rutile O2Ti by r2SCAN => bulk elastic modulus 235 GPa [experimental value: bulk modulus 206 GPa (rutile)]